Simulation summary

1. tetragonal Br6NaRu (space group P42/m, no. 84): r2SCAN+rVV10 mean atomic volume 28.5 Å³ per atom
2. orthorhombic Cs2GaScSe4 (space group Fddd, no. 70): r2SCAN+rVV10 mean atomic volume 35.1 Å³ per atom
3. monoclinic AmCClN2 (space group P21/m, no. 11): r2SCAN meta-GGA mean atomic volume 15.1 Å³ per atom
4. G-phase Ge7Ni16Ti6: r2SCAN meta-GGA mean atomic volume 12.4 Å³ per atom